Computed values

Q: What does r2SCAN+rVV10 give for F_O at the 180° domain wall parallel to (100) in the tetragonal phase of BaTiO3 (SrTiO3-clamped a and b axes, net charge +1 on the defect, crystal coordinates (0.5, 0.5, 0) in the non-polar parent cell, defect density on the wall 1 per 65 Å², wall moving as a whole flat front) (remark: not checked against measurements; the defect partly reverses its neighbours; uncorrected for its images' field, which can attract the wall)?
A: The barrier for the wall to step through the defect (easier direction) is 0.157 eV, the barrier for the wall to step through the defect (harder direction) is 0.157 eV, the highest overall climb for the wall to pass the defect (easier direction) is 0.352 eV and the highest overall climb for the wall to pass the defect (harder direction) is 0.352 eV.

Q: What does PBEsol on r2SCAN+rVV10 geometries give for Li_Al substitutional defect at the 180° DW on (10-10) in wz-AlN (zigzag IDB*, defect charge -2 e, 1 defect/185 Å² of domain wall, wall constrained to stay flat while moving) (remark: not checked against measurements; uncorrected for its images' field, which can attract the wall)?
A: The barrier for the wall to step through the defect (easier direction) is 4.398 eV, the barrier for the wall to step through the defect (harder direction) is 4.834 eV, the highest overall climb for the wall to pass the defect (easier direction) is 5.854 eV and the highest overall climb for the wall to pass the defect (harder direction) is 5.854 eV.